orthorhombic WO<sub>3</sub> (tungstia) [Pbcn, #60], copper in an interstitial position (Cu<sub>i</sub>), growth conditions most conducive to defect formation by r2SCAN with HSE06 band edges (remark: further charges may be stable) → formation energy with Fermi level in mid gap -1.48 eV
orthorhombic LaRh<sub>2</sub>Sn<sub>4</sub>(101) [Pnma, #62], outermost layer Rh, subsurface Sn, a half-occupied layer of Sn, a half-occupied layer of Sn, Sn, Rh, Rh and Rh by DFT-r2SCAN → tensile surface stress averaged over directions 1.0 N/m
trigonal InSiTe<sub>3</sub> [P-31m, #162], hydrogen in an interstitial position (H<sub>i</sub>), growth conditions most conducive to defect formation by r2SCAN+rVV10 with HSE06 band edges → formation energy with Fermi level at valence band top (charge +1) 0.91 eV, formation energy with Fermi level at valence band top (charge -1) 2.52 eV
orthorhombic TbAl<sub>4</sub>(011) [Imma, #74], outermost layer Al, subsurface Tb by DFT-r2SCAN → work function 3.82 eV
cubic Ba<sub>2</sub>ZnTeO<sub>6</sub>(111) [Fm-3m, #225], outermost layer a half-occupied layer of Zn, subsurface BaO<sub>3</sub> by DFT-r2SCAN → filled surface states above valence top 0.24 eV, tensile surface stress averaged over directions -0.7 N/m
orthorhombic CdBe<sub>2</sub>Se<sub>3</sub> [Fdd2, #43], cadmium interstitial (Cd<sub>i</sub>) by r2SCAN with HSE06 band edges → transition level above valence band (-1/-2) 3.23 eV, transition level below conduction band (-1/-2) 0.11 eV
orthorhombic Bi<sub>3</sub>GaS<sub>6</sub> [Cmc2<sub>1</sub>, #36], bismuth on the gallium site (BiGa), growth conditions most conducive to defect formation by r2SCAN+rVV10 with HSE06 band edges (remark: further charges may be stable) → formation energy with Fermi level in mid gap 1.19 eV
kappa-phase Zr<sub>9</sub>Mo<sub>4</sub>Ni, neutral nickel vacancy defect (VNi), Ni-rich by DFT-r2SCAN → formation energy 1.53 eV
SrCa2Te3 [Immm], Ni on Ca's site by r2SCAN+rVV10 with HSE06 band edges → unpaired electrons (charge +1) 1, unpaired electrons (charge 0) 2, unpaired electrons (charge -1) 1, unpaired electrons (charge -2) 0.00
orthorhombic Ga<sub>2</sub>GeO<sub>5</sub> [Cmcm, #63], aluminum atom occupying a germanium lattice site (AlGe) by r2SCAN with HSE06 band edges (remark: further charges may be stable) → emission width at 300 K (electron capture at charge 0) 0.75 eV
tetragonal Ga<sub>2</sub>SnTe(101) [I-42d, #122], outermost layer a half-occupied layer of Ga, subsurface Te by r2SCAN+rVV10 → outer atoms move out from slab middle (Ga) -0.76 Å
Li2SrGeS4 [I-42m], Ge on Li's site by DFT-HSE06 → transition level above valence band (+3/+1) 0.51 eV, transition level below conduction band (+3/+1) 2.74 eV, transition level above valence band (+1/0) 2.54 eV, transition level below conduction band (+1/0) 0.71 eV, transition level above valence band (0/-1) 3.17 eV, transition level below conduction band (0/-1) 0.08 eV
BeSiAsP [Cc], P vacancy by r2SCAN with HSE06 band edges → emission width at 300 K (electron capture at charge +1) 0.29 eV
half-Heusler YAuSn(100), outermost layer a half-occupied layer of Au, subsurface YSn, from the bulk band edges by DFT-r2SCAN → ionization potential 3.85 eV
4H-carborundum [P6<sub>3</sub>mc, #186], defect pair of fluorine in an interstitial position and oxygen in an interstitial position (F<sub>i</sub>–O<sub>i</sub>) by DFT-r2SCAN → transition level above valence band (+1/-1) 0.64 eV
cubic Mg<sub>3</sub>As<sub>2</sub> (trimagnesium diarsenide) [Ia-3, #206], magnesium vacancy defect (VMg) by DFT-HSE06 (remark: further charges may be stable) → transition level above valence band (+2/-1) 0.37 eV, transition level below conduction band (+2/-1) 1.68 eV, transition level above valence band (-1/-2) 0.72 eV, transition level below conduction band (-1/-2) 1.33 eV
orthorhombic calcium metagermanate perovskite, oxygen interstitial (O<sub>i</sub>), growth conditions most conducive to defect formation by r2SCAN with HSE06 band edges (remark: further charges may be stable) → formation energy with Fermi level at valence band top (charge +1) 2.71 eV, formation energy with Fermi level at valence band top (charge 0) 3.71 eV, formation energy with Fermi level at valence band top (charge -1) 8.21 eV, formation energy with Fermi level at valence band top (charge -2) 11.21 eV
orthorhombic Cu<sub>2</sub>ZnGeSe<sub>2</sub>S<sub>2</sub>(100) [Fmm2, #42], outermost layer a half-occupied layer of Cu<sub>2</sub>S<sub>2</sub>, subsurface ZnGeSe<sub>2</sub>, from the bulk band edges by DFT-r2SCAN → electron affinity 4.97 eV
cubic Ca<sub>2</sub>BiO<sub>4</sub>(111) [Fd-3m, #227], outermost layer 2.5 O (out of 4 O), subsurface 3 Ca, from the bulk band edges by DFT-HSE06 → electron affinity 5.49 eV
tetragonal AgCd<sub>2</sub>GaS<sub>4</sub> [I-42m, #121], hydrogen in an interstitial position (H<sub>i</sub>) by r2SCAN with HSE06 band edges → transition level above valence band (+1/-1) 1.93 eV, transition level below conduction band (+1/-1) 0.18 eV
ScGa3N4 [Cm], C on N's site, site 2a at 0.31 0 0.3 by DFT-HSE06 → transition level above valence band (+3/0) 0.97 eV, transition level below conduction band (+3/0) 2.42 eV, transition level above valence band (0/-1) 1.06 eV, transition level below conduction band (0/-1) 2.33 eV
orthorhombic SmCrB<sub>4</sub>(211) [Pbam, #55], outermost layer 2 B, subsurface SmCrB<sub>2</sub> by DFT-r2SCAN (remark: 4f moments left out) → moment within spheres of topmost atoms (Cr) 2.41 μB
WNi4P16 [C2/c], (10-1) surface, ending in P over Ni and 3 P by DFT-r2SCAN → work function 5.15 eV
cubic BaIrP(110) [P2<sub>1</sub>3, #198], outermost layer Ba, subsurface BaIrP by DFT-r2SCAN → outer atoms move out from slab middle (Ba) -0.13 Å